Computed values

Br$_{3}$O$_{9}$P$_{5}$ (space group #160) / r2SCAN+D4 / energy relative to competing phases: 60 meV per atom
iron tetrafluoride (space group #113) / r2SCAN+U / energy relative to competing phases: 37 meV per atom